1. PbSiC2 [R3m], substitutional Sb on the Pb site (Sb_Pb), -1% biaxial strain in the (0001) plane (indexed on the ordered cell), 1 in 7: GGA-PBE a-axis length 3.384 Å, unit cell dimension c 17.09 Å, average distance from the dopant site to its 4 nearest neighbors 2.129 Å, volume change per atom 0.133 %
2. CaGe [Cmcm], (001) surface, film 7.9 angstroms in thickness: r²SCAN electronic density of states near the Fermi level (within about 0.2 eV) 0.445 states/eV per atom
3. NbVGa6 [C2/m], neutral Ga vacancy (Vac_Ga) (next to 8 Ga, 3 Nb and 1 V), 24-atom host supercell, chemical potentials taken from the elemental phases: GGA-PBEsol E_f 1.48 eV
4. alpha-Al2O3, (0001) surface, film 6.6 angstroms in thickness: HSE06@PBE calculated bandgap energy 6.59 eV [lab value: bulk Al2O3 (α (sapphire), R-3c): band gap = 8.8 eV]
5. GaAlO3 [R3c], (11-20) surface, film 9.8 angstroms in thickness: PBE+D3(BJ) (remark: doubtful: it includes the strain energy of another functional's geometry) surface energy γ 2.08 J/m2
6. Sr2AlTaO6 [C2/m], Pb substituting for Al, 1 in 4: GGA-PBE (remark: doubtful) total spin moment per cell 0.110 Bohr magnetons, maximum site-projected spin moment 0.068 Bohr magnetons
7. CaF2-type PtAl2: GGA-PBEsol (remark: doubtful) electronic density of states near the Fermi level (within about 0.4 eV) 0.343 states/eV per atom
8. Ga4Al4As3Sb5 [P1]: GGA-PBE a-axis length 4.267 Å, length of lattice vector b 7.378 Å, unit cell dimension c 14.66 Å